Computed values

Calculations on nickel on the rhodium site (Ni_Rh) in RhAl [#221] with DFT-PBEsol (remark: not checked against measurements) yield a formation energy relative to the most stable Ni site in the extreme Rh-rich limit, where a native defect has zero formation energy of 1.58 eV, a formation energy relative to the most stable Ni site in the extreme Al-rich limit, where a native defect has zero formation energy of 0.00 eV and a ΔEf relative to the most stable Ni site (midpoint chemical potentials) of 0.00 eV. Calculations on Ni on Ru's site in RuAl [Pm-3m] with RPBE (remark: not checked against measurements) yield a formation energy relative to the most stable Ni site in the extreme Ru-rich limit, where a native defect has zero formation energy of 0.00 eV, a formation energy relative to the most stable Ni site in the extreme Al-rich limit, where a native defect has zero formation energy of 0.00 eV and a ΔEf relative to the most stable Ni site (midpoint chemical potentials) of 0.00 eV. With DFT-r2SCAN, we obtain for nickel on the cobalt site (Ni_Co) in CoSi₂ [#225] (remark: not checked against measurements) a formation energy relative to the most stable Ni site in the extreme Co-rich limit, where a native defect has zero formation energy of 0.00 eV, a formation energy relative to the most stable Ni site in the extreme Si-rich limit, where a native defect has zero formation energy of 0.00 eV and a ΔEf relative to the most stable Ni site (midpoint chemical potentials) of 0.00 eV. Calculations on nickel on the molybdenum site (Ni_Mo) in Mo₃Al [#223] with RPBE (remark: not checked against measurements) yield a formation energy relative to the most stable Ni site in the extreme Mo-rich limit, where a native defect has zero formation energy of 1.67 eV, a formation energy relative to the most stable Ni site in the extreme Al-rich limit, where a native defect has zero formation energy of 0.00 eV and a ΔEf relative to the most stable Ni site (midpoint chemical potentials) of 0.41 eV.